Computed values

## Cd2SnSe4 (space group Imma, No. 74)
HSE06 results
calculated smallest valence-to-conduction band separation at the same k-point: 0.39 eV

## ScCrB4 (space group Cmmm, No. 65)
r2SCAN results
crystal density: 4.32 g/cc
decomposition energy (negative if stable): 8 meV per atom
cohesive energy: 6.11 eV per atom
DOS at the Fermi level: 0.05 per eV per atom

## gamma-CuI
vdW-DF-cx results
formation energy from the elements: -0.1 eV per atom
observed: formation enthalpy -0.352 eV/atom (zincblende)

## CsMnFeSe3 (space group C2221)
r²SCAN+rVV10 results
total magnetic moment per atom: 0.0 μB/atom